* triclinic Cd₃B₂O₆ (P-1, no. 2), neutral B vacancy (site 1 of 2), 44-atom supercell, elemental reference states: HSE06 formation energy 9.2 eV
* monoclinic TiMoSeTe₃ (C2/m, no. 12), sheet, 2L: r2SCAN+rVV10 work function 5.4 eV
* tetragonal SnHg₃Se₄ (I-42m, no. 121): r2SCAN theoretical band gap 0.3 eV
* rock-salt YS (Fm-3m), (001) surface, 8.2 Å film: r2SCAN mean distance to the nearest neighbour 2.676 Å, distance between the film's outermost nuclei 5.879 Å, shortest distance between two atoms 2.573 Å
* tetragonal Sc₅SnBi₄ (I4/m, no. 87), (100) surface, 9.4 Å thick layer: PBEsol density of states within about 0.2 eV of the Fermi level 0.492 states/eV per atom
* tetragonal Sc₃Ga₃Al₂N₈ (P-4, no. 81), neutral antisite Ga on the Sc sublattice (site 2 of 2), 32-atom supercell, elemental reference states: PBEsol formation energy 2.1 eV
* In3Ga2As2Sb3 (C2), Ge substituting for As (next to 4 In), 1 in 6: PBEsol substitution energy 0.9 eV
* rhombohedral KTlI₂ (R-3m, no. 166), substitutional Cd on the Tl site, sublattice concentration 1/7: r2SCAN net spin moment of the cell 1 μB, largest spin moment on one atom 0.541 μB
* orthorhombic MgSn₂Sb₂ (Cmc2₁, no. 36), (110) surface, 9.1 Å thick layer: LDA (remark: doubtful: it includes the strain energy of another functional's geometry) surface energy 0.6 J/m²
* trigonal MgZn₂Se₂Te (P3m1, no. 156), neutral Se vacancy (site 2 of 4), supercell of 48 atoms: DD-r2SCANH theoretical widest gap near the Fermi level 1.953 eV, theoretical gap between filled and empty levels 1.953 eV
* monoclinic ordered CdSe₀.₃₇₅Te₀.₆₂₅ (Cm, no. 8), neutral Cd vacancy (site 4 of 5), supercell of 32 atoms: PBEsol (remark: doubtful: the moment doesn't fit the electron count, so bands are partly filled on this k-mesh) net spin moment of the cell 0.641 μB, largest spin moment on one atom 0.122 μB
* Ag6InAl (P4/mmm), neutral Ag vacancy (next to 8 Ag and 4 Al), 32-atom cell: r2SCAN density of states within about 0.4 eV of the Fermi level 0.312 states/eV per atom
* orthorhombic TiNb₃Si₂ (Fmm2, no. 42): PBEsol volume 16 Å³ per atom
* trigonal Cs₃RbNa₂As₂ (P3m1, no. 156), (11-20) surface, 5.4 Å thick layer: WC ionization energy 1.2 eV
* cubic NaCrF₆ (Fm-3m, no. 225), (001) surface, 8.1 Å thick layer: r2SCAN (remark: doubtful: the reference from which the result counts may be unsound) surface energy 0.0 J/m²
* orthorhombic MgCoAs (Pnma, no. 62): PBEsol density of states within about 0.4 eV of the Fermi level 0.595 states/eV per atom
* trigonal ordered WSe₀.₅Te₁.₅ (P-3m1, no. 164), substitutional As on the Se site, sublattice concentration 1/8: LDA (remark: doubtful) net spin moment of the cell 0.002 μB, largest spin moment on one atom 0.000 μB
* orthorhombic Nb₃B₄ (Immm, no. 71), (100) surface, 7.8 Å thick layer: PBEsol theoretical band gap 0.0 eV; vs expt.: bulk Nb3B4 (Immm): band gap 0 eV (metallic, no gap)
* K3LaF6 (C2/m), (010) surface, 6.7 Å film: PBEsol ionization energy 7.1 eV
* TaMn2Fe2Cd (C2): PBEsol magnetic moment 0.8 μB per atom
* triclinic BeCd₃Zn₂Te₆ (P1, no. 1), neutral Zn vacancy (site 2 of 2), 24-atom supercell, elemental reference states: r2SCAN (remark: doubtful: it includes the strain energy of another functional's geometry) formation energy 2.4 eV
* Mn2CoAl (P4mm), Rh substituting for Co, 1 in 8: PBEsol (remark: doubtful) density of states within about 0.4 eV of the Fermi level 0.581 states/eV per atom, spin polarisation near the Fermi level 54.30 %, net spin moment of the cell 16.93 μB, largest spin moment on one atom 2.174 μB
* monoclinic Sn₂BiSbSe₅ (Cm, no. 8): PBEsol shear modulus (Hill average) 21.88 GPa, Young's modulus (Hill average) 55.58 GPa, Poisson's ratio (Hill average) 0.270, longitudinal speed of sound in a polycrystal 3.305 km/s, transverse speed of sound in a polycrystal 1.856 km/s, elastic Debye temperature 202.6 K
* trigonal Ca₂Cu₄SiGe (P-3m1, no. 164), substitutional Pd on the Cu site (next to 3 Cu and 3 Si), sublattice concentration 1/16: r2SCAN lattice constant a 4.123 Å, lattice constant c 9.892 Å, mean distance from the doped site to its 6 nearest neighbours 2.535 Å, change in volume per atom 0.690 %